r²SCAN predicts that Zn₄AuCuPt₂La₂ [P2₁/m, no. 11] (superlattice period 2 + 2) has a theoretical density of 10.18 g/cm³, a nearest-neighbor distance averaged over all atoms of 2.663 angstrom, a lattice constant a of 8.380 angstrom, a b of 4.136 angstrom, a c-axis length of 11.20 angstrom and a β (conventional cell) of 90.63 deg. r²SCAN gives W₃Ge [Pm3̄n, no. 223] a theoretical density of 16.89 g/cm³, a nearest-neighbor distance averaged over all atoms of 2.558 angstrom, a lattice constant a of 4.969 angstrom and a mean bond length at the W site for 14-fold coordination of 2.887 angstrom. r²SCAN predicts that Mo₂CaSrO₈ [P1̄, no. 2] (superlattice period 2 + 2) has a theoretical density of 4.476 g/cm³, a nearest-neighbor distance averaged over all atoms of 1.898 angstrom, a lattice constant a of 6.939 angstrom, a b of 6.961 angstrom, a c-axis length of 7.547 angstrom and a mean bond length at the Sr site for 8-fold coordination of 2.563 angstrom. PBEsol gives Pt₂TiSc₃ [P4/mmm, no. 123] a theoretical density of 8.784 g/cm³, a nearest-neighbor distance averaged over all atoms of 2.835 angstrom, a lattice constant a of 3.295 angstrom, a c-axis length of 9.976 angstrom and a mean bond length at the Pt site for 13-fold coordination of 2.981 angstrom. r²SCAN gives Nb₂Hf₂C₂SeS [P3m1, no. 156] (superlattice period 2 + 2) a theoretical density of 9.551 g/cm³, a nearest-neighbor distance averaged over all atoms of 2.361 angstrom, a lattice constant a of 3.383 angstrom, a c-axis length of 23.79 angstrom, a mean bond length at the S site for 6-fold coordination of 2.641 angstrom and a mean bond length at the Se site for 6-fold coordination of 2.740 angstrom. r²SCAN gives Ir2SnGe [Pmma] (1 + 1 superlattice) a theoretical density of 13.30 g/cm³, a nearest-neighbor distance averaged over all atoms of 2.626 angstrom, a lattice constant a of 5.574 angstrom, a b of 3.862 angstrom, a c-axis length of 6.679 angstrom and a mean bond length at the Sn site for 6-fold coordination of 2.628 angstrom. r2SCAN+D3(BJ) predicts that TiHfS₄ [P3̄m1, no. 164] (superlattice period 3 + 3) has a theoretical density of 4.729 g/cm³, a nearest-neighbor distance averaged over all atoms of 2.482 angstrom, a lattice constant a of 3.529 angstrom, a c-axis length of 34.63 angstrom, a mean bond length at the Hf site for 6-fold coordination of 2.518 angstrom and a mean bond length at the Ti site for 6-fold coordination of 2.446 angstrom. HSE06 predicts that Sc₂SeSF₂ [P4mm, no. 99] (superlattice period 1 + 1) has a theoretical density of 4.589 g/cm³, a nearest-neighbor distance averaged over all atoms of 2.443 angstrom, a lattice constant a of 3.579 angstrom, a c-axis length of 6.751 angstrom, a mean bond length at the S site for 13-fold coordination of 2.940 angstrom and a mean bond length at the Se site for 13-fold coordination of 2.964 angstrom. r²SCAN predicts that HfZrCdC [C2/m] (2 + 2 superlattice) has a theoretical density of 9.401 g/cm³, a nearest-neighbor distance averaged over all atoms of 2.393 angstrom, a lattice constant a of 18.23 angstrom, a b of 3.293 angstrom, a c-axis length of 9.277 angstrom and a β (conventional cell) of 90.01 deg. r2SCAN+D3(BJ) gives 3R-tantalum disulfide a theoretical density of 6.984 g/cm³, a nearest-neighbor distance averaged over all atoms of 2.466 angstrom, a lattice constant a of 3.321 angstrom, a c-axis length of 18.30 angstrom and a mean bond length at the S site for 3-fold coordination of 2.467 angstrom. Measurements on it find a = 3.32, c = 17.9 Å (3R). Measurements on TaS2 (hexagonal, P63/mmc) find a density of 6.86 g/cm³. r²SCAN predicts that NbHfSi₂C₄ [Pm, no. 6] (superlattice period 1 + 1) has a theoretical density of 6.366 g/cm³, a nearest-neighbor distance averaged over all atoms of 1.932 angstrom, a lattice constant a of 4.825 angstrom, a b of 3.293 angstrom, a c-axis length of 6.166 angstrom and a β (conventional cell) of 90.52 deg. HSE06 predicts that Mg₂SrBaP₂H₂ [P3m1, no. 156] (superlattice period 1 + 1) has a theoretical density of 3.502 g/cm³, a nearest-neighbor distance averaged over all atoms of 2.245 angstrom, a lattice constant a of 4.353 angstrom, a c-axis length of 9.755 angstrom, a mean bond length at the Ba site for 3-fold coordination of 2.552 angstrom and a mean bond length at the Sr site for 3-fold coordination of 2.529 angstrom.